DFT results

formula	symmetry	system	functional	remark	electron affinity χ [eV]	expt.
Ga$_7$InN$_8$	Cm	(001)-oriented surface, Ga$_2$N$_2$ termination above InGaN$_2$, from the bulk band edges	r2SCAN	-	4.36	-
LaSc3(BO3)4	C2/c	(001) surface, ending in O over O and B, from the bulk band edges	r2SCAN	-	2.08	-
Cu$_2$MgO$_8$V$_2$	P2$_1$/c	(001)-oriented surface, O termination above Mg, from the bulk band edges	HSE06	-	4.31	-
MgNa$_2$O$_8$P$_2$Sr	C2/c	(001)-oriented surface, a half layer of Sr termination above O, from the bulk band edges	HSE06	-	-0.35	-
O$_6$RuSr$_4$	R$\bar{3}$c	(10$\bar{1}$1)-oriented surface, O termination above 2 Sr, from the bulk band edges	HSE06	-	0.79	-
La2Ti3O9	C2/m	(31-1) surface, ending in La2O3 over Ti3O6, from the bulk band edges	HSE06	-	1.88	-
2H-silver aluminum oxide	-	(10$\bar{1}$0)-oriented surface, AgO$_2$ termination above 2 Al, from the bulk band edges	r2SCAN	-	3.91	-
magnesium metagermanate ilmenite	-	(0001)-oriented surface, Mg termination above 3 O, from the bulk band edges	HSE06	-	0.74	-
glycine silver nitrate	P2$_1$/c	(010)-oriented surface, Ag termination above O, from the bulk band edges	HSE06	-	1.99	-
Ag$_2$F$_8$InLa	P2/m	(101)-oriented surface, F termination above F and 2 F, from the bulk band edges	r2SCAN	-	4.94	-
MnO$_8$S$_2$Sr	R$\bar{3}$	(10$\bar{1}$4)-oriented surface, O termination above O and O, from the bulk band edges	HSE06	-	1.38	-
BaP$_2$Zn$_2$	I4/mmm	(101)-oriented surface, P termination above Zn, from the bulk band edges	HSE06	-	4.27	-
calcium acetylide	I4/mmm	(310)-oriented surface, CaC$_2$ termination above CaC$_2$, from the bulk band edges	r2SCAN	-	3.70	-
alpha-germanium(IV) nitride	-	(10$\bar{1}$0)-oriented surface, Ge termination above Ge and 2 N, from the bulk band edges	r2SCAN	-	3.33	-
reidite (zirconium orthosilicate)	-	(101)-oriented surface, ZrO termination above O, from the bulk band edges	r2SCAN	-	1.75	-
Mg$_2$O$_8$V$_3$	C2/m	(110)-oriented surface, O termination above O and MgV, from the bulk band edges	r2SCAN+U	-	4.98	-
tetragonal strontium nickel molybdate	-	(100)-oriented surface, O termination above O, from the bulk band edges	HSE06	-	3.51	-
O$_4$VZr	P2/c	(11$\bar{1}$)-oriented surface, O termination above 2 O, from the bulk band edges	r2SCAN+U	-	4.67	-
BaNi$_2$S$_4$	P2$_1$/m	(100)-oriented surface, S termination above S and 2 Ni, from the bulk band edges	HSE06	-	4.16	-
iron(II) sulfate	Pnma	(100)-oriented surface, a half layer of Fe termination above 3 O, from the bulk band edges	HSE06	-	2.13	-
AgCrHfS4	Imma	(110) surface, ending in half a plane of Ag over S, from the bulk band edges	HSE06	-	4.35	-
Cu2FeSnSe4	I-42m	(101) surface, ending in Sn over Se, from the bulk band edges	r2SCAN	-	4.22	-
HHoSe	P$\bar{6}$m2	(11$\bar{2}$2)-oriented surface, a half layer of HHoSe termination above HHoSe, from the bulk band edges	HSE06	4f levels left out	2.48	-
ErAsTe	Pnma	(101) surface, ending in ErTe over Te, from the bulk band edges	r2SCAN	4f levels left out	3.88	-
Ba2InMoO6	I4/mmm	(101) surface, ending in half a plane of In over BaO3, from the bulk band edges	r2SCAN+U	-	2.70	-
Cu$_2$Se$_3$Si	Cc	(010)-oriented surface, CuSiSe$_2$ termination above CuSe, from the bulk band edges	r2SCAN	-	4.33	-
O$_6$Ta$_3$Ti	R$\bar{3}$	(21$\bar{3}$4)-oriented surface, O6Ta3Ti termination above O6Ta3Ti, from the bulk band edges	r2SCAN+U	-	3.06	-
Li2CuO2	Immm	(011) surface, ending in Li over O, from the bulk band edges	HSE06	-	0.78	-
tellurite (tellurium dioxide)	-	(001)-oriented surface, O termination above Te, from the bulk band edges	r2SCAN+rVV10	-	3.43	-
Na3HoCl6	P21/c	(010) surface, ending in Cl over Cl, from the bulk band edges	HSE06	4f levels left out	1.83	-
wurtzite AlN	P63mc	(10-10) surface, ending in AlN over AlN, from the bulk band edges	HSE06	-	1.07	AlN (P63mc): electron affinity 1.9 eV
AsPSnZn	I2$_1$2$_1$2$_1$	(001)-oriented surface, a half layer of As termination above Sn, from the bulk band edges	r2SCAN	-	4.38	-